At the DFT (r2SCAN) level, an O atom (bonded to 2 In and 1 Ga; to 1 In, 1 Ga and 1 Zn without the defect; 2.58 Å from the defect) at interstitial H (charge -1; as H on metal; nearest metals In at 1.9 Å, Ga at 2.0 Å, Zn at 2.6 Å, Ga at 3.1 Å and Zn at 3.4 Å) in amorphous form of InGaZnO4 (remark: such values missed their lab check; a learned potential made the glass; usually not the lowest form at this charge) shows a ¹⁷O C_Q of 4.91 MHz and an asymmetry parameter η of the electric field gradient tensor of 0.42.